Simulation summary

At the DFT (PBE) level, the (110) surface of Pb2MgSeTe2 [I4mm] (9.4 Å film) shows a valence band maximum below the vacuum level of 4.51 eV.

According to DFT (PBEsol), a two-dimensional (2D) nanosheet of TiSSe [P63mc] (layer number N = 1) has a valence band maximum below the vacuum level of 6.17 eV.

At the PBE+D3 level, a Te5Se(100) slab [P2] (11.6 Å slab) shows a valence band maximum below the vacuum level of 4.98 eV.

At the DFT (r2SCAN) level, a CuScTe2(11-20) slab [P3m1] (4.2 Å slab) shows a valence band maximum below the vacuum level of 5.25 eV.

At the DFT (PBE) level, the Ta(Mo) defect in a sheet of MoO3 (25% Ta doping) (remark: doubtful) shows a valence band maximum below the vacuum level of 8.34 eV.

At the PBEsol+D3 level, the (10-10) surface of wurtzite AlP [P63mc] (6.7 Å film) shows a valence band maximum below the vacuum level of 5.84 eV.

At the DFT (PBE) level, a CdRb2Cl4(100) slab [I4/mmm] (5.2 Å slab) shows a valence band maximum below the vacuum level of 6.45 eV.

According to DFT (PBEsol), a lonsdaleite-type Sn(0001) slab (hydrogen-terminated film, 15.2 Å thick) has a valence band maximum below the vacuum level of 4.42 eV.